PBEsol gives a neutral Pb-on-Sn antisite (site 1 of 3) in Pb4Sn3S5Se2 [Cm] (42-atom cell) a theoretical ε(lowest unoccupied) − ε(highest occupied) of 0.000 eV.
HSE06 predicts that a Zr atom occupying a Sr lattice site (ZrSr) (8-fold site) in Sr5In3 [Fmmm, No. 69] (1 in every 20 substituted) has an electronic density of states near the Fermi level (within about 0.4 eV) of 0.784 states/eV per atom.
HSE12s predicts that the Ta3V2Mo3(010) surface [Immm, No. 71] (11.2 Å thick) has an electronic density of states near the Fermi level (within about 0.2 eV) of 0.798 states/eV per atom.
HSE06 predicts that the CaYAuSn(110) surface [F-43m, No. 216] (12.9 Å thick) has a theoretical band gap Eg of 0.00 eV.
HSE06 gives a (110) slab of Nb4W3Mo4 (roughly 9 angstroms thick, using the ordered phase's crystallographic axes) a theoretical band gap Eg of 0.00 eV.
r2SCAN predicts that Ag substituting for Cu (site 2 of 3) in MnPd4Cu3 [P4/mmm] (1 in 12) (remark: not the ground state) has an electronic density of states near the Fermi level (within about 0.4 eV) of 0.353 states/eV per atom, a spin polarisation of the electronic states near the Fermi level of -1.14 %, a total magnetic moment per cell of 18.98 μB and a largest atomic spin magnetic moment of 4.257 μB.
MACE-MPA-0 (machine-learned potential) predicts that neutral Ni on the Ge site (NiGe) in Ni5Ge2 [Cccm, No. 66] (Ni-rich case, periodic cell with 28 atoms) has a defect formation enthalpy ΔHf of 0.37 eV.
HISS+SOC gives BeTlBr3 [C2/m] a theoretical band gap Eg of 4.57 eV.